DFT results

r²SCAN, from the optical spectrum run on Li6Cu8Al15 (P-3m1) finished: ωp,intra = 5.17 eV
r2SCAN run on LaRu2P2 (I4/mmm) finished: volume = 17.8 Å^3/atom
HSE06 run on ordered Sn₀.₅Si₀.₅O₂ (Cmmm, #65) finished: volume = 9.8 Å^3/atom
r2SCAN run on B₄Co₂Mn (Immm, #71) finished: volume = 7.7 Å^3/atom
r²SCAN+rVV10 run on IK₃O (Pm3̄m, #221) finished: formation energy from the elements = -1.44 eV per atom
r²SCAN+rVV10 run on Ba₂BrN (R3̄m, #166) finished: volume = 28.8 Å^3/atom
r2SCAN run on BaHLiS (P4/nmm, #129) finished: net spin moment = 0.00 μB/atom
HSE06 run on Mg5Sb2Br4 (C2) finished: calculated Eg = 2.10 eV
r²SCAN+rVV10 run on BeICl (I41/acd) finished: theoretical density = 3.53 g cm⁻³, energy relative to competing phases = 11 meV atom⁻¹, cohesive energy Ec = 3.39 eV per atom
PBEsol with the coupling to phonons run on Ti2CH (P3m1) finished: Sommerfeld constant γ = 7.75 mJ/(mol K²)
r²SCAN+rVV10 with independent particles and r²SCAN+rVV10's gap, where absorption reaches 1 per μm run on CdGaInTe₄ (I4̄, #82) finished: optical absorption edge taken at α = 1 μm⁻¹ = 1.58 eV
HSE06 run on OsSSe (P2₁3, #198) finished: calculated Eg^dir = 0.87 eV